Simulation summary

## Au3Mo in I4/mmm
EAM (force field) results
remark: doubtful: it relaxed to a cell whose proportions differ from the given one's by over 8%
elastic stiffness c44: 44.65 GPa
Poisson's ratio (Voigt–Reuss–Hill average): 0.416
polycrystalline longitudinal sound velocity: 3.410 km/s
transverse elastic wave velocity in the polycrystal: 1.295 km/s
Debye temperature (elastic): 169.4 K